Computed values

Co<sub>5</sub>Si in C2/m, monoclinic / r²SCAN / mean Bader charge (Co): -0.06 e / mean Bader charge (Si): 0.30 e
Mg<sub>5</sub>Sn<sub>2</sub>Ge<sub>2</sub> in Cmce, orthorhombic / r²SCAN / mean Bader charge (Mg): 1.54 e / mean Bader charge (Sn): -1.55 e / mean Bader charge (Ge): -2.30 e
Y<sub>3</sub>ZrIn<sub>4</sub> in P4/mmm, tetragonal / r²SCAN / mean Bader charge (Y): 1.40 e / mean Bader charge (Zr): 0.89 e / mean Bader charge (In): -1.27 e
TaFeGe in Pnma, orthorhombic / r²SCAN / mean Bader charge (Ta): 1.06 e / mean Bader charge (Fe): 0.05 e / mean Bader charge (Ge): -1.11 e
Nb<sub>2</sub>W<sub>3</sub>B<sub>2</sub> in C2/m, monoclinic / r²SCAN / mean Bader charge (Nb): 1.14 e / mean Bader charge (W): -0.03 e / mean Bader charge (B): -1.09 e
C<sub>6</sub>H<sub>8</sub>Cl<sub>2</sub>O<sub>4</sub>Pb<sub>2</sub> in P2<sub>1</sub>/c, monoclinic / r2SCAN+rVV10 / mean Bader charge (Pb): 1.46 e / mean Bader charge (H): 0.03 e / mean Bader charge (C): 0.56 e / mean Bader charge (O): -1.28 e / mean Bader charge (Cl): -0.70 e
RuRh5Ga6 in Immm / r²SCAN / mean Bader charge (Ru): -0.61 e / mean Bader charge (Rh): -0.67 e / mean Bader charge (Ga): 0.66 e
Rb<sub>3</sub>K<sub>3</sub>MgI<sub>8</sub> in R-3m, rhombohedral / r2SCAN+rVV10 / mean Bader charge (Rb): 0.82 e / mean Bader charge (K): 0.83 e / mean Bader charge (Mg): 1.68 e / mean Bader charge (I): -0.83 e
Y<sub>10</sub>Sn<sub>3</sub>Te<sub>3</sub> in P-62m, hexagonal / r²SCAN / mean Bader charge (Y): 1.25 e / mean Bader charge (Sn): -2.33 e / mean Bader charge (Te): -1.83 e
ZnInON in Pmc21 / r²SCAN / mean Bader charge (Zn): 1.16 e / mean Bader charge (In): 1.65 e / mean Bader charge (O): -1.29 e / mean Bader charge (N): -1.53 e
NaAgV2O4F4 in P2/c / r²SCAN / mean Bader charge (Na): 0.91 e / mean Bader charge (Ag): 0.89 e / mean Bader charge (V): 2.37 e / mean Bader charge (O): -0.91 e / mean Bader charge (F): -0.72 e
Ni<sub>5</sub>Pt<sub>2</sub>Sb in Fmmm, orthorhombic / r²SCAN / mean Bader charge (Ni): 0.14 e / mean Bader charge (Pt): -0.55 e / mean Bader charge (Sb): 0.42 e
La<sub>4</sub>GaSe<sub>2</sub>S in P2/m, monoclinic / r2SCAN+rVV10 / mean Bader charge (La): 1.54 e / mean Bader charge (Ga): -1.76 e / mean Bader charge (Se): -1.44 e / mean Bader charge (S): -1.52 e
Rb<sub>2</sub>SrBr<sub>4</sub> in Pbam, orthorhombic / r2SCAN+rVV10 / mean Bader charge (Rb): 0.84 e / mean Bader charge (Sr): 1.59 e / mean Bader charge (Br): -0.82 e
kröhnkite-type Na<sub>2</sub>Cd(SeO<sub>4</sub>)<sub>2</sub>·2H<sub>2</sub>O / r²SCAN / mean Bader charge (Na): 0.91 e / mean Bader charge (Cd): 1.44 e / mean Bader charge (H): 0.64 e / mean Bader charge (Se): 2.96 e / mean Bader charge (O): -1.17 e
Y<sub>2</sub>Sc<sub>4</sub>Ge<sub>3</sub>O<sub>2</sub> in I4/mmm, tetragonal / r²SCAN / mean Bader charge (Y): 1.71 e / mean Bader charge (Sc): 1.57 e / mean Bader charge (Ge): -2.23 e / mean Bader charge (O): -1.49 e